Computed values

crystal  case  method  remark  ground-state QTAIM charge of F [e]  net Bader charge of the core-ionized fluorine atom, core-hole charge included [e]  change in adsorbate Bader electron population from the ground state to the core-hole state (overestimates electron transfer)
hydroxylated m-HfO2(001) slab with 7.6 bridge-bonded OH per nm² of surface  F atom (bonded to Mo, and to Hf of the surface) of intact adsorbed MoF6, 0.95 nm⁻² coverage  r²SCAN on r²SCAN+rVV10 geometries  at best metastable, as a reacted form is lower  -0.69  -0.01  0.19